CaF2 (space group Fm-3m), Co migration by the interstitial mechanism, path: the lowest for long-range travel, charge +1 by DFT (PBEsol) (remark: the supercell may bias an open shell's anisotropy; not checked against measurements) → strain derivative of the migration barrier for biaxial strain in the (001) plane (tensile positive), minimum over orientations -121 meV/%, dE_m/dε for in-plane biaxial strain, (001) plane (ε > 0 in tension, max. over orientations) -87 meV/%, minimum strain derivative of the migration barrier over orientations, uniaxial stress along [110] (tensile strain positive) -105 meV/%, upper limit over orientations of the slope of hopping barrier versus tensile strain, uniaxial loading along [110] 60 meV/%